crystal  symmetry  system  method  theoretical band gap [eV]
Ti5In  -  (010) film, about 12 Å thick  HSE12  0.00
Cd2Hg2ZnSe5  I-4m2  -  HISS  1.09
MgY4Te5 (magnesium yttrium telluride)  #87  (100) surface plane, 9.6 Å thick  HISS  0.00
AgHg2GaSe4  Ama2  -  MS0  0.00
Y3AuAl3Ge2 (yttrium gold aluminum germanide)  #189  (10-10) surface plane, 18.1 Å thick  r2SCAN  0.00
LaCu2SnSb (lanthanum copper tin antimonide)  -  film, in (110) orientation,, ~9 Å slab cut parallel to the {100} planes of the tetragonal parent structure  HSE06  0.00
intermetallic CaYAgAl  #216  (110) surface plane, 10.2 Å thick  EV93  0.00
NaLi2CrO4 (sodium lithium chromium oxide)  #121  (100) surface plane, 5.0 Å thick  HSE06  2.68
Sc5PBi2As2  Imm2  -  r2SCAN  0.00
chromium thiochloride  #156  nanosheet, 1 layer thick  HSE06  3.21
Lu2MoO6 (lutetium molybdenum oxide)  #121  -  HSE06  5.06
intermetallic Fe2Rh3Cu  #164  (10-10) surface plane, 10.8 Å thick  PBEsol  0.00
intermetallic Pd2AuBi4  #166  (10-11) surface plane, 7.8 Å thick  HISS  0.00
intermetallic Hf5Ti3Ru2  #1  -  WC  0.00
VMoMnFeAl  #160  (11-20) surface plane, 4.1 Å thick  HISS  0.00
Hf2ZrIrN (hafnium zirconium iridium nitride)  #63  (110) surface plane, 9.3 Å thick  HSE06  0.00